Within DFT (PBEsol), PbTiO3 crystallized in a perovskite lattice (coherently strained (110) film, biaxial ε∥ = 0%, P1 symmetry, referred to pseudocubic axes with b ≥ a) (remark: the same calculation in r2SCAN+rVV10 missed its lab check; the cell is polar, so this may be a frozen ferroelectric's response; r2SCAN+rVV10 missed a lab check of how strain shifts anatase's soft mode) is found to have a soft-mode frequency (E ∥ a) of 80 cm^-1, a frequency of the soft mode polarized along b of 61 cm^-1, a soft-mode wavenumber along c of 61 cm^-1, a Δε_soft/ε_ion along a of 0.64, a soft-mode dielectric strength normalised to the sum over all polar phonons (E ∥ b) of 0.52 and a relative weight of the soft mode in the phonon part of the permittivity (E ∥ c) of 0.85.

Within r2SCAN+rVV10, initially unpassivated rhodium (111) surface with oxygen adsorbed to an areal density of 12.1 atoms/nm² (0.75 nm^2 surface supercell) (remark: a rebuilt layer, which a real surface needn't reach; r2SCAN+rVV10's magnetism here may be an artefact) is found to have a no. of broken back bonds (whole cell) of 3.

Si on S's site in Ge4Se3S [P-1] (an ordered alloy, in the growth that favours it most, with chemical potentials relative to the elements of -1.06 eV for Si and -0.6 eV for S) was studied in r2SCAN+rVV10 with HSE06 band edges (remark: not checked against measurements), where its formation energy with the Fermi level at midgap equals 2.79 eV.

vacancy-compensated In-doped zinc-blende Zn0.67Mg0.33O (In on 4.17% and vacancies on 2.08% of cation sites) (fully relaxed, single Zn29Mg16In2O48 SQS) was studied in r2SCAN+rVV10, where its crystal volume per cation-sublattice site equals 23.75 Å³.

Within HSE06 on r2SCAN geometries, an O atom (bonded to 4 In; 2.91 Å from the defect) at interstitial H (charge +1; as a hydroxyl; nearest metals Ga at 2.5 Å, In at 2.6 Å, In at 2.6 Å, In at 2.9 Å and In at 3.1 Å) in amorphous multicomponent oxide with In, Ga and Zn cations in a mole ratio of 5:1:3 (remark: such values missed their lab check; a learned potential made the glass; the sign means little, as η is near 1) is found to have a ¹⁷O quadrupole coupling constant (C_Q) of 4.05 MHz.

An O atom (bonded to 3 Hf at 2.02 to 2.20 Å; 2.4 Å from the defect's centre; 3.2 Å into the monoclinic HfO2(001) from the electrode's outer plane) at an O vacancy (0.9 Å outside the electrode's outer plane) in a stack of monoclinic HfO2(001) between TiN(111) electrodes was studied in LAK ΔSCF on r2SCAN geometries (remark: atoms' shifts narrowly missed their lab check; one small model of the interface), where its O 1s binding energy shift with respect to the same atom without the defect equals 0.08 eV.

A Ga atom (bonded to 5 O; to 6 O without the defect; 3.14 Å from the defect) at interstitial H (charge +1; as a hydroxyl; nearest metals Ga at 2.3 Å, Ga at 2.4 Å, Ga at 2.7 Å, Ga at 3.0 Å and Ga at 3.0 Å) in amorphous In-Ga-Zn oxide (In:Ga:Zn = 1:4:1) was studied in r2SCAN meta-GGA (remark: not checked against measurements; a learned potential made the glass; without the cell's charged background, about 0.2 eV higher per unit of positive charge; with the core hole its sign may differ), where its initial-state Ga 1s core-level binding energy shift relative to the Ga average in the defect-free film equals 0.03 eV and its defect-induced initial-state shift in the Ga 1s binding energy of the same atom equals 0.05 eV.

Within LAK with a full core hole on r2SCAN geometries, an O atom (neighbours Ga at 1.92 Å (which has 5 O), Zn at 2.07 Å (4 O), In at 2.12 Å (4 O), Zn at 2.25 Å (5 O); 3.31 Å from the defect) at an O vacancy (charge 0; the missing O was bonded to 3 In; nearest metals In at 1.9 Å, In at 1.9 Å, In at 2.3 Å, Zn at 3.5 Å and Zn at 3.5 Å) in amorphous multicomponent oxide with In, Ga and Zn cations in a mole ratio of 3:1:2 (remark: such values missed their lab check; a learned potential made the glass) is found to have an O K-edge XANES onset shift (same atom, with defect minus without) of -0.64 eV and a change in oxygen K-edge X-ray absorption centroid energy from that of the same atom without the defect of 0.06 eV.

Mo3Al [Pm-3n] (Cr3Si-type structure, in tension along [111], other stresses relaxed) was studied in r2SCAN meta-GGA, where its interatomic distance of the most elongated Mo-Al neighbor pair at 12.5% strain in tension equals 2.930 Å, its interatomic distance of the most elongated Mo-Al neighbor pair at 15% strain in tension equals 2.966 Å, its interatomic distance of the most elongated Mo-Al neighbor pair at 17.5% strain in tension equals 3.003 Å, its interatomic distance of the most elongated Mo-Al neighbor pair at 20% strain in tension equals 3.039 Å, its interatomic distance of the most elongated Mo-Al neighbor pair at 22.5% strain in tension equals 3.076 Å and its interatomic distance of the most elongated Mo-Al neighbor pair at 25% strain in tension equals 3.112 Å.

Within LAK with a full core hole on r2SCAN geometries, an O atom (neighbours Zn at 1.94 Å (which has 4 O), Zn at 1.97 Å (4 O), Zn at 2.03 Å (4 O), Zn at 2.07 Å (5 O)) in amorphous gallium zinc oxide with an atomic Ga:Zn ratio of 1:5 (pristine, quenched model 4, 1 eV broadening, energies calibrated against the measured ZnO peak) (remark: such values missed their lab check; a learned potential made the glass) is found to have an onset energy of the oxygen K-edge NEXAFS spectrum at the 0.25 Mb level of 531.97 eV, an O K-edge absorption centroid position in the 528–548 eV window of 538.40 eV, an energy position of peak 1 of 3 in the O K-edge X-ray absorption near-edge structure of 535.1 eV, an O K-edge photoabsorption peak location (no. 2 of 3) of 537.6 eV and a position of the 3rd of 3 oxygen K-edge X-ray absorption peaks of 542.8 eV.

Within r2SCAN ΔSCF on r2SCAN+rVV10 geometries, a C atom (in C3H8HfN; bonded to 2 H, N and C) of the adsorbed product of the step O-H* + (O)2Hf(NEtMe)2* → (O)3Hf(NEtMe)* + HNEtMe (earlier: Hf(NEtMe)4 binds at O-H and loses NEtMe as HNEtMe, then the grafted group loses NEtMe as HNEtMe to another O-H) on hydroxylated monoclinic HfO2(001), with 7.6 bridging OH per nm² (coverage 0.95 per nm²) (remark: its lab check passed, but had no case like this; the product may have lower forms) is found to have a C 1s core ionization energy (relative to the vacuum level of the surface with no adsorbate, calibrated using one experimental peak) of 290.80 eV.

Within r2SCAN+rVV10, a La_{Cd} center in cubic cadmium telluride is found to have a Q_Bader(La), q = +1 of 1.73 e.

Within HISS, an O vacancy near the interface of Al2O3 on Al0.25Ga0.75N(0001) (4.8 Å into the amorphous Al2O3 from interface 1, the Ga face, (0001), of Al0.25Ga0.75N against Al2O3, total charge 0, reaction: the O vacancy + H2 → 2 H on its cations) (remark: one path at one site in one model; an end point may not be fully relaxed; the path dips below its start; the products have a lower arrangement; not checked against measurements) is found to have a total-energy change from initial to final state of -1.49 eV.

cubic ZrN (zirconium nitride) [Fm-3m, #225] ([111] tensile test under a steady hydrostatic tensile preload of 2 GPa, otherwise free to deform, stress and strain zeroed after preloading) was studied in DFT (PBEsol), where its true tensile stress σ at ε = 15% equals 46.5 GPa and its true tensile stress σ at ε = 17.5% equals 53.5 GPa.

A C atom (bonded to O and Co; one of 2 alike) of intact adsorbed CoCp(CO)2 on dehydrated a-SiO2 (strained, exposed Si sites, 1.4 free OH nm⁻²) (0.69 nm⁻² coverage) was studied in r2SCAN ΔSCF on r2SCAN+rVV10 geometries (remark: not checked against measurements; one small patch, and a learned potential made the glass; the surface is metastable, as it has a lower form; at best metastable, as a reacted form is lower), where its initial-state part of the C 1s shift (relative to C bonded to O and Co in gaseous CoCp(CO)2) equals 1.82 eV.

Within RPBE on rescaled r2SCAN geometries, the bound B–vacancy pair, with the vacancy on the Al site, in cubic AuAl2 (purple plague) [Fm-3m, #225] (7 Al and 1 Au around B, one Au hop giving V_Au + Au_Al, vacancy E_f included, B uptake from B2H6 with H2 evolution, removed Al relative to its elemental phase) (remark: not checked against measurements) is found to have a solution energy E_sol excluding zero-point energy of 2.33 eV and an energy of dissolution (r2SCAN ZPVE included) of 1.97 eV.

Within r2SCAN ΔSCF on r2SCAN+rVV10 geometries, an O atom (bonded to C, and to Ti of the surface) of intact adsorbed acetic acid on fluorine-terminated anatase TiO2(101) (5.2 terminal F/nm², 5.2 bridging F/nm²) (0.86 nm⁻² coverage) (remark: not checked against measurements) is found to have an O 1s binding energy minus that of O bonded to C in gaseous AcOH of 0.88 eV, an initial-state term of ΔEB(O 1s) relative to O attached to C in AcOH gas of 2.84 eV and a final-state term of ΔBE(O 1s) vs. gas-phase AcOH (reference O bonded to C) of -1.96 eV.

A Zn atom (bonded to 4 O at 1.95 to 2.03 Å) in amorphous multicomponent oxide with In, Ga and Zn cations in a mole ratio of 1:1:4 (quenched sample no. 6, free of defects) was studied in HSE06 on r2SCAN geometries (remark: such values missed their lab check; a learned potential made the glass), where its ⁶⁷Zn quadrupole coupling C_Q (eQV_zz/h) equals -6.1 MHz.

Zr in solid solution in tetragonal Ru2Al3 [I4/mmm, #139] (chemical-potential range limited by precipitation of the pure elements or by vacancies forming spontaneously, without other compounds as competing phases) was studied in PBEsol on r2SCAN geometries (remark: the same calculation in r2SCAN missed its lab check; this route is in doubt), where its Ru-rich equilibrium activation enthalpy of diffusion via V_Ru, with its most stable site as the zero of energy equals 7.85 eV, its Q (V_Al mechanism, equilibrium, Ru-rich, from the most stable site) equals 3.34 eV, its Q (V_Ru mechanism, equilibrium, Al-rich, from the most stable site) equals 3.54 eV and its Al-rich equilibrium activation enthalpy of diffusion via V_Al, with its most stable site as the zero of energy equals 4.62 eV.

Within HSE06 ΔSCF, a Si atom (bonded to 1 O at 1.66 Å, 1 N at 1.73 Å and 2 Si at 2.33 to 2.37 Å; bonded to the added N; 0.6 Å into the Si from the interface) at a Si dangling bond (backed by two Si and one O) with added NH2 (charge 0; 0.4 Å into the amorphous HfO2 from the interface) in a stack of HfO2 layer on the (001) surface of silicon (remark: atoms' shifts narrowly missed their lab check; one small model of the interface; the frozen core made Si's shifts 12% too large in test molecules) is found to have a silicon 2p core-electron binding energy relative to its average inside the Si with the defect absent of 1.39 eV.

the gas-phase reaction Sc(CH3O)Cl2 + CH3OH → Sc(CH3O)2Cl + HCl was studied in r2SCAN-D4//ωB97X-D3(BJ) (remark: the same calculation in ωB97M-V missed its lab check on transition metals' reaction enthalpies), where its enthalpy of reaction at 298 K equals 29.2 kJ/mol.

The reaction Li(DME)* + F* → Li vacancy + LiF(DME)(g) (DME = 1,2-dimethoxyethane) at a top Li atom (originally bonded to 5 F) on LiF(100) (1.18 nm² cell) was studied in RPBE//r2SCAN+rVV10 (remark: not checked against measurements), where its desorption energy (E_des) of the etch product equals 2.14 eV.

an unsupported 6-cation-layer (010) slab cleaved from ferroelectric o-HfO2 (Pca21) (polar axis c, 2×1 cell, bare, doped with 2 Y for Hf and 1 O vacancy per 53 Å² cell, dopants in the outermost cation layer at the face with the higher vacuum level before doping) was studied in LDA on r2SCAN+rVV10 geometries (remark: the same calculation in r2SCAN+rVV10 missed its lab check; includes the doped film's leaving its phase with the dopants in the middle), where its energy of segregation from the film centre (negative if exothermic) equals 0.190 eV per Y.

Within r2SCAN meta-GGA, a Ga atom (bonded to 4 O; to 5 O without the defect; 2.38 Å from the defect) at interstitial H (charge +1; as a hydroxyl; nearest metals Zn at 2.4 Å, Ga at 2.4 Å, In at 2.6 Å, In at 2.6 Å and In at 2.7 Å) in amorphous multicomponent oxide with In, Ga and Zn cations in a mole ratio of 1:2:1 (remark: not checked against measurements; a learned potential made the glass; without the cell's charged background, about 0.2 eV higher per unit of positive charge; with the core hole its sign may differ) is found to have an initial-state Ga 1s core-level binding energy shift relative to the Ga average in the defect-free film of 0.12 eV and a defect-induced initial-state shift in the Ga 1s binding energy of the same atom of 0.30 eV.